According to CCSD(T) with measured sublimation enthalpies and rev-vdW-DF2's formation energy of the solid, the reaction 3 RhF6(g) + 17/4 Si2H6(g) → Rh3Si4(s) + 9/2 SiF4(g) + 51/4 H2(g) has an enthalpy change of the reaction at 298 K of -63.56 eV.
At the TASK level, an In vacancy in the interfacial region of pseudomorphic In₀.₅Ga₀.₅As on InP(001) (2.2 Å from the interface 1 plane, in In₀.₅Ga₀.₅As, coordinated to 4 As) (remark: one site in one model; the defect moves or rebonds away from this site; the same calculation in HSE06 missed its lab check) shows a U_eff = E(q+1) + E(q−1) − 2E(q) at q = +2 of -0.54 eV.
At the RPBE//rev-vdW-DF2 level, CN adsorbed on Al-terminated NiAl(100) (remark: the same calculation in rev-vdW-DF2 missed its lab check) shows an E_form (ref. CH₄(g), NH₃(g), H₂(g)) of 2.19 eV.
According to r²SCAN+rVV10, a neutral Al atom on Si's site in Si(001)-(2×1):H at −3.0% in-plane strain (2.22 nm² surface cell) (remark: this method missed its lab check) has a segregation energy from the ninth atomic layer to the sixth atomic layer, negative if favorable of 0 eV and a segregation energy from the ninth atomic layer to the top atomic layer, with that site's H gone to the gas as ½ H2 (negative if favourable) of -0.10 eV.
At the ωB97M-V//ωB97X-D3(BJ) level, the gas-phase ligand exchange Co(EtCp)2 + AlH3 → CoH(EtCp) + AlH2(EtCp) shows a highest-TS Eckart tunneling factor at 100 °C (quartet path) of 1, a highest-TS Eckart tunneling factor at 200 °C (quartet path) of 1, a highest-TS Eckart tunneling factor at 300 °C (quartet path) of 1 and a highest-TS Eckart tunneling factor at 400 °C (quartet path) of 1.
According to r²SCAN, an O atom (bonded to 3 Ga; 3.19 Å from the defect) at an O vacancy (charge +2; the missing O was bonded to 1 In and 2 Ga; nearest metals Ga at 2.1 Å, Ga at 2.4 Å, In at 2.5 Å, Ga at 3.6 Å and Ga at 3.6 Å) in amorphous In-Ga mixed oxide with a molar In-to-Ga ratio of 1:5 (remark: not checked against measurements; a learned potential made the glass; includes a lasting rearrangement of the glass; without the cell's charged background, about 0.2 eV higher per unit of positive charge; with the core hole its sign may differ) has an initial-state oxygen 1s core-electron binding energy minus its mean value in the film without defects of 0.17 eV and an initial-state ΔBE(O 1s) vs. the same atom without the defect of 0.26 eV.
At the HSE06 on r²SCAN geometries level, an O atom (bonded to 1 In and 3 Zn; 3.09 Å from the defect) at interstitial H (charge +1; as a hydroxyl; nearest metals Zn at 2.4 Å, Zn at 2.4 Å, Zn at 2.5 Å, Zn at 2.6 Å and In at 2.8 Å) in amorphous In-Zn mixed oxide with a molar In-to-Zn ratio of 1:2 (remark: such values missed their lab check; a learned potential made the glass) shows an electric quadrupole coupling constant C_Q of the O-17 nucleus of 3.44 MHz.
According to rev-vdW-DF2, the reaction 6 Ni(s) + B2H6(g) → 2 Ni3B(s) + 3 H2(g) (remark: not checked against measurements) has an electronic reaction energy ΔE_r of -2.21 eV, a Δ_rG at 200 °C, p_i = 1 bar for every gas of -3.62 eV, a Δ_rG at 300 °C, p_i = 1 bar for every gas of -3.83 eV and a Δ_rG at 400 °C, p_i = 1 bar for every gas of -4.06 eV.
At the r²SCAN level, an O atom (bonded to 3 In and 1 Zn; 2.81 Å from the defect) at an O vacancy with one H 2.8 Å away (charge -1; as H on metal; the missing O was bonded to 1 In, 1 Ga and 2 Zn; the metals nearest to the vacant site are Ga at 1.5 Å, In at 1.8 Å, Zn at 2.7 Å, Zn at 2.9 Å and Zn at 3.0 Å) in amorphous In-Ga-Zn oxide (In:Ga:Zn = 3:1:2) (remark: such values missed their lab check; a learned potential made the glass; it may ionize in a larger cell; metals trap two of the electrons, and in HSE06 such forms are almost never as stable as charge +1) shows an electric quadrupole coupling constant C_Q of the O-17 nucleus of -1.88 MHz and an electric-field-gradient (EFG) asymmetry η of 0.56.
According to LAK on r²SCAN geometries, an O atom (bonded to 2 Ga and 1 Zn; to 3 Ga without the defect; 2.54 Å from the defect) at an O vacancy (charge 0; the missing O was bonded to 2 In, 1 Ga and 1 Zn; nearest metals Zn at 1.4 Å, In at 1.8 Å, In at 2.3 Å, Ga at 2.7 Å and Ga at 3.8 Å) in amorphous In-Ga-Zn oxide (In:Ga:Zn = 2:3:1) (remark: such values missed their lab check; a learned potential made the glass; the sign means little, as η is near 1) has an electric quadrupole coupling constant C_Q of the O-17 nucleus of -3.31 MHz.
According to r²SCAN, interstitial S (Sᵢ) in dimolybdenum carbide (Pbcn) (most stable, S-for-C kick-out, S surrounded by 6 Mo, host C relaxed off lattice sites, μ_S from H₂S with loss of H₂) (remark: not checked against measurements; the lowest interstitial has a host atom off its site, which may take a high barrier to reach; in the undisturbed crystal it would dissolve less, bind to vacancies more strongly and perhaps move faster) has an energy of solution ΔE_sol (ZPE not included) of 3.17 eV and an E_sol (with ZPE) of 3.11 eV.
According to PBE0-D3(BJ)//ωB97X-D3(BJ), gaseous Ni(acac)I (acac: acetylacetonate) (remark: the singlet is spin-contaminated, so the true gap may be twice this) has an E(singlet) − E(triplet) of 37.8 kJ/mol.
According to PBEsol ΔSCF on r²SCAN+rVV10 geometries, a C atom (in C6H18HfN3; bonded to 3 H and N; one of 6 alike) of the adsorbed product of the step O-H* + Hf(NMe2)4 → O-Hf(NMe2)3* + HNMe2 on hydroxylated (0001) slab of wurtzite ZnO (bridging OH: 5.6 nm⁻²) (surface concentration Γ = 0.92 nm⁻²) (remark: not checked against measurements; the slab has an unscreened polarization field; the product may have lower forms) has a C 1s core-level shift (CLS) vs. C bonded to 3 H and N in gas-phase TDMAH, averaged over 8 such atoms of -1.90 eV.
According to PBEsol ΔSCF on r²SCAN+rVV10 geometries, a surface Ir atom (bonded to 9 Ir, and to Cl of the adsorbate; 1.2 Å below the adsorbate-free surface's top heavy atom; one of 2 alike) beside intact adsorbed MoCl5 on Ir(111) with one fcc-bound O atom per four top-layer Ir atoms (2×2 periodicity) (surface concentration Γ = 0.98 nm⁻²) (remark: its lab check passed, but had no case like this; may be in another magnetic state; at best metastable, as a reacted form is lower; a bond of the surface opens) has an Ir 4f7/2 core-level binding energy relative to E_F (calibrated against one experimental peak) of 60.48 eV and a binding energy offset of the iridium 4f7/2 photoemission peak from the substrate's own peak of -0.32 eV.
At the r²SCAN level, Nb substituting for Mg (Nb(Mg)) in periclase (magnesium oxide) (in the q = +3 charge state) shows a mean Bader charge on 6 O atoms at 2.0 Å from the defect centre of -1.48 e and a mean Bader charge on 9 Mg atoms at 3.1 Å from the defect centre of 1.67 e.
At the PBEsol on r²SCAN+rVV10 geometries level, a shorted capacitor of polar (Pca21) Hf0.5Zr0.5O2 (111) between Ir(111) electrodes (6 cation planes thick, ordered alloy, fcc Ir strained to fit the film, abrupt single-domain model, polarization counted from cubic fluorite, with 1/2 O added for each outermost cation at its top interface, polarized away from the top interface) (remark: not checked against measurements) shows an E_z in the film (+z along the out-of-plane polarization) of -3.6 MV/cm.
At the rev-vdW-DF2 level, the reaction Ru(C2H5)Cp(CO)2* → Ru(C2H5)(CO)2* + (Cp)* on Ru(10-15) precovered with 4.1 C2H5 per nm² (1.69 nm² cell) (remark: this method missed its lab check on clean surfaces' barriers; the barrier may be far too high, as the path may not begin at the reactant's lowest pose; the saddle has no imaginary mode on a rigid slab; DFT didn't follow the whole path) shows an E_a from the adsorbed reactant of 1.09 eV.
According to RPBE ΔSCF on r²SCAN+rVV10 geometries, a surface Pt atom (bonded to 9 Pt, and to W of the adsorbate; 0.1 Å above the adsorbate-free surface's top heavy atom; Pt-Pt 2.71 to 2.93 Å, Pt-adsorbate W 2.65 Å; one of 2 alike) beside the adsorbed product of the step W(CO)5* → W(CO)4* + CO* (earlier: W(CO)6 dissociates at its bond to CO) on bare Pt(111) surface (surface concentration Γ = 0.94 nm⁻²) (remark: its lab check passed, but had no case like this; the program warned about the relaxation's electronic state; the product may have lower forms) has a Pt 4f7/2 core-level binding energy relative to E_F (calibrated against one experimental peak) of 71.28 eV and a binding energy offset of the platinum 4f7/2 photoemission peak from the substrate's own peak of 0.22 eV.
According to rev-vdW-DF2 on r²SCAN+rVV10 geometries, the reaction Si-O + HBr → Si-Br + H-O of one molecule with one Si-O bond in a-SiO_x with x = 1.75 (simulation cell: Si₄₀O₇₀) (a 1.63 Å bond chosen as representative, in a 147° Si–O–Si bridge, with 3 O and 1 Si on the attacked Si and 2 Si on the leaving O) (remark: not checked against measurements; the glass is a bond-switching model) has an energy of the pre-reaction complex relative to the gas-phase molecule and the bare glass of 0.85 eV.
At the binary-encounter-Bethe (BEB) theory on G0W0 levels//ωB97X-D3(BJ) level, gaseous SiH2(NiPr2) (name: (diisopropylamido)dihydridosilicon) (remark: not checked against measurements) shows an electron energy at the ionization cross section maximum of 70 eV.
At the rev-vdW-DF2 level, the band of the Si-O stretch of OH bonded to Si (mixed with the motion of the slab's own bonds; the higher in wavenumber of 2 such; one mode per cell) at the reacting site after the step O-H* + SiMe3(NMe2) → O-SiMe3* + HNMe2 on α-quartz SiO₂(0001) with 9.7 geminal silanols per nm² (1.4 nm² supercell) (remark: the product may have lower forms) shows a ⟨d⟩ of the stretching bonds of 1.613 Å.
According to PW6B95-D3(BJ)//ωB97X-D3(BJ), the post-reaction complex of the ligand exchange Sn(CH₃)₄ + AlCl₃ → Sn(CH₃)₃Cl + Al(CH₃)Cl₂ in the gas phase (spin multiplicity 1) (remark: not checked against measurements) has an enthalpy at 298 K with respect to the infinitely separated reactants of -73.5 kJ/mol.
At the r²SCAN+rVV10 level, Si-substituted Zn₀.₆₇Mg₀.₃₃O in the rocksalt structure (cation-site occupancy: 2.08% Si, 2.08% compensating vacancies) (0 GPa, Zn₃₀Mg₁₆SiO₄₈ quasirandom supercell, single configuration) shows an average Bader charge of Zn of 1.33 e, an average Bader charge of Mg of 1.75 e, an average Bader charge of Si of 3.29 e and an average Bader charge of O of -1.48 e.
According to PBEsol, a single Ag atom adsorbed on the H-passivated Ge(100)-2×1 surface with one H per dimer atom (remark: the same calculation in r2SCAN+rVV10 missed its lab check on barriers; the search for paths was incomplete; a lower route may have been missed; a saddle lies slightly off the traced path; it lies within the top layers, so is no ordinary adatom; it has partly or wholly broken a bond of the surface; relaxed in another spin state, of nearly the same energy) has an adatom migration barrier for hopping in the second most favorable direction of 0.565 eV.
At the r²SCAN level, an added Ir atom in a-Hf₂Si₂O₅N₂ (in charge state +1, mean value across supercells) (remark: a learned potential made the glass) shows a Bader charge of Ir in the initial state of the migration of 0.43 e, a net spin moment at the start of migration of 0.0 μ_B, an Ir nearest-neighbor distance before migration of 2.05 Å and a deformation energy of the glass, initial site of the hop of 2.12 eV.
According to HSE06, W on Mg's site in MgZn3Se4 (P-43m) (an ordered alloy) has a free-to-bound emission linewidth at room temperature (hole capture in charge state +1) of 0.38 eV.
According to RPBE//r²SCAN+rVV10, a neutral Se atom on As's site in bare GaAs(111)B-(2×2) (surface cell area 1.66 nm²) (remark: r2SCAN+rVV10 missed its lab check; the dopant has lost some of that site's bonds) has a segregation energy to the adatom position, referenced to the fifth layer (negative if favorable) of 0.22 eV.
At the DD-r²SCAN level, Al on As's site in zinc-blende AlAs (F-43m) (net spin 0 μB at charge +4 and 1 μB at charge +3) (remark: one charge is never the lowest (negative U); such barriers missed their lab check, and real ones can be far lower) shows a nonradiative electron capture barrier in the Marcus approximation, charge state +4 before capture of 1.36 eV, a classical hole capture barrier at charge +3 from the configuration coordinate diagram of 0.03 eV and a Marcus-theory energy barrier to hole capture, initial charge +3 of 0.03 eV.
At the DD-r²SCAN level, Au substituting for Zr (Au(Zr)) in baddeleyite (zirconia) (net magnetization 1 μB (q = +2), 0 μB (q = +1), metastable geometry for q = +1) shows a configuration-coordinate difference ΔQ between the q = +2 and q = +1 equilibrium geometries of 2.47 amu^½ Å and a max. atomic displacement, +2/+1 of 0.14 Å.
At the r²SCAN ΔSCF level, a defect pair of F substituting for O and Mg substituting for Al (F(O)–Mg(Al)) in rhombohedral lanthanum aluminate (charge 0, atom: F with 1 Al at 1.94 Å, 1 Mg at 2.02 Å and 4 La at 2.59 to 2.91 Å, part of the defect) (remark: such values missed their lab check, which had only other elements) shows a F 1s core-level shift with respect to F_O in the +1 charge state of -0.17 eV, a F 1s BE shift due to initial-state effects, relative to the F-on-O defect at q = +1 of -0.29 eV and a final-state contribution to the F 1s core-level shift relative to F on the O site in charge state +1 of 0.12 eV.
According to RPBE//rev-vdW-DF2, the dissociation of adsorbed TaNI₃ into adsorbed TaI₃ and adsorbed N on the N-terminated (101̄1) surface of ε-TaN (remark: this method puts whole depositions too far uphill) has a surface reaction energy ΔE, each adsorbate in its own cell of 0.86 eV.
According to r²SCAN, Pt diffusion by exchange with a vacancy in Ti₂CN (I4₁/amd) (ordered-alloy cell, substitutional defect at Ti as a complex with a Ti monovacancy) (remark: not checked against measurements) has a solute–vacancy binding enthalpy at 0 K (positive when the pair is bound) of 0.55 eV.